Calculated properties

## gaseous Ta(O)H(OiPr)2⁻, doublet, anion of: hydridodiisopropoxooxotantalum
ωB97X-D3(BJ) results
remark: the ion is at best metastable
θ_max(O–Ta–O): 121 degrees